Simulation summary

At the vdW-DF2 level, the (112̄0) facet of rhombohedral BeCd₂ZnS₄ (R3m, no. 160) (film thickness 9.6 Å) (remark: doubtful: it includes the strain energy of another functional's geometry) shows a surface energy γ of 0.22 J m⁻².

According to PBEsol, a neutral vacant vanadium site (Va_V) in monoclinic ZrVSe₄ (P2₁, no. 4) (24-atom cell, chemical potentials of the pure elements) has a formation enthalpy of 2.22 eV.

At the rVV10 level, CoSeBr (C2/m) shows a softest optical mode frequency at q = 0 (negative if unstable) of 98.99 cm⁻¹.

At the r2SCAN level, a neutral vacant arsenic site (Va_As) (site 1 of 3) in tetragonal Al₆PAs₅ (P4̄m2, no. 115) (cell size N_atoms = 48) shows a largest local magnetic moment (spin contribution) of 0.092 μ_B.

At the PBEsol level, rhombohedral Y₄RuCu₂Zn (R3̄m, no. 166) shows a calculated VBM–CBM gap of 0.00 eV.

According to rev-vdW-DF2, trigonal SnPtS₂Te₂ (P3m1, no. 156) has a density of states N(E) averaged over approximately EF ± 0.4 eV of 0.296 states/eV per atom.

According to r2SCAN+rVV10, the (100) facet of tetragonal Rh₃Pd (I4/mmm, no. 139) (film thickness 7.6 Å) has a calculated VBM–CBM gap of 0.00 eV.

According to vdW-DF, a (101) film of CrAl₄ (film thickness ca. 12 Å, Miller indices {215} in the underlying tetragonal lattice, Au substitution at the outermost Al positions) has a calculated VBM–CBM gap of 0.00 eV.

According to r2SCAN, the (100) facet of tetragonal MgLa₂SiO₆ (I4/m, no. 87) (film thickness 5.4 Å) has a surface energy γ of 1.19 J m⁻².

At the PBEsol level, tetragonal TiRh₄Al₃ (P4/mmm, no. 123) shows a density of states N(E) averaged over approximately EF ± 0.4 eV of 0.557 states/eV per atom.

According to rMGGAC, NaAu3ZrTe4 (P-43m) has a calculated largest gap near EF of 1.537 eV and a calculated E_gap (HOMO-LUMO) of 1.537 eV.

At the HSE06 level, the (100) facet of orthorhombic In₂Al₃P₂As₃ (Imm2, no. 44) (film thickness 8.1 Å) shows a calculated smallest valence-to-conduction band gap at the same k-point of 2.080 eV.

According to r2SCAN, gallium on the gold site (Ga_Au) in orthorhombic YAuAl (Pnma, no. 62) (sublattice concentration 1/8) has a unit-cell parameter a of 7.208 Å, a length of lattice vector b of 4.446 Å, a unit-cell parameter c of 7.760 Å, an average distance from the impurity site to the 4 nearest atoms of 2.695 Å and a ΔV/V (per-atom volumes) of -0.082 %.

According to mBEEF, the (112̄0) facet of rhombohedral CdZn₄S₂Se₃ (R3m, no. 160) (film thickness 6.0 Å) (remark: doubtful: it includes the strain energy of another functional's geometry) has a surface energy γ of 0.39 J m⁻².

According to HSE06, the (010) facet of orthorhombic MnRh₆Al₅ (Cmmm, no. 65) (film thickness 6.3 Å) has a magnetic moment of 0.45 Bohr magnetons per atom.

At the HISS level, the (100) facet of orthorhombic GaB₄As₅ (Imm2, no. 44) (film thickness 3.5 Å) shows an E_vac − E_VBM of 6.20 eV.